Simulation summary

[RPBE] Cd4SSe3 (P-43m), neutral vacant S site, 32-site supercell: calculated widest gap near the Fermi level = 1.238 eV, calculated gap between filled and empty levels = 1.238 eV
[PBE] Cr7W6 (R-3m), (10-11) surface plane, 8.2 Å thick film (remark: doubtful): work function = 4.41 eV